Simulation summary

According to r²SCAN, BRe2Rh [Cmcm] has a net spin moment of 0.00 μ_B/atom.
According to HSE, corundum-type Co4Nb2O9 (temperature: 300) (remark: without scattering by spins) has a maximum directional lattice thermal conductivity κ_lat at T = 300 K (BTE with HSE06 force constants) of 4.09 W/(m K), an average lattice thermal conductivity without isotope scattering at 300 K from the Boltzmann transport equation using HSE06 of 4.04 W/(m K), an a-axis lattice thermal conductivity at 300 K (BTE, HSE06) of 4.00 W/(m K), a phononic thermal conductivity κph parallel to the crystallographic b axis at 300 K from the BTE at the HSE06 level of 4.00 W/(m K) and a c-axis lattice thermal conductivity at 300 K from the Boltzmann transport equation with HSE06 of 4.09 W/(m K).
According to r²SCAN, YIr(BO3)2 [R-3] has a bulk modulus of 186 GPa.
At the r²SCAN level, BaHf6N9Sr2 [P-31m] shows a difference in %R between polarizations (λ = 633 nm) of 23 points, a ⟨ε2^inter⟩ (λ = 800–2500 nm) of 1.8, a spectrally averaged (700–1350 nm) volume-normalised absorption of a small nanosphere in water of 33.1 μm² per μm³ and a spectrally averaged (400–700 nm) volume-normalised absorption of a small nanosphere in water of 8.1 μm² per μm³.
According to r2SCAN+rVV10, TiTe (titanium(II) telluride) [P63/mmc] has a ρ of 6.38 g/cm^3, an energy relative to competing phases of 50 meV atom⁻¹, an energy of cohesion of 4.46 eV atom⁻¹ and a N(EF) of 0.43 per eV per atom.
According to r2SCAN+rVV10, GePbSTe [R3m] has a formation energy of -0.31 eV atom⁻¹.
At the r2SCAN, from the optical spectrum level, Ge5K20NaO4 [F-43m] shows a plasma frequency ωp of the free electrons of 1.64 eV.
According to r²SCAN, CoFe2Pt(101) surface [P4/mmm] has a WF of 4.55 eV.